First-principles data

Compound & Space group & Case & Functional & Result \\
\hline
(101) CaB$_2$C$_2$ surface & I4/mcm, #140 & B termination above C, from the bulk band edges & HSE06 & electron affinity χ 3.6 eV \\
CuZn$_2$AlSe$_4$ & I$\bar{4}$2m, #121 & magnesium incorporated on the copper sublattice (MgCu) & HSE06 & transition level ε(0/1+) measured from the VBM 2.21 eV; transition level ε(0/1+) measured down from the CBM 0.02 eV \\
CdZn3Te4 & P-43m & Nd on Cd's site & r2SCAN+rVV10 with HSE06 band edges & number of unpaired electrons outside 4f shells in charge state +1 0.00; number of unpaired electrons outside 4f shells in charge state 0 1; number of unpaired electrons outside 4f shells in charge state -1 0.00 \\
(10$\bar{1}$1) CrGa surface & R$\bar{3}$m, #166 & Cr$_2$Ga termination above 3 Cr & r2SCAN & work function φ 4.1 eV \\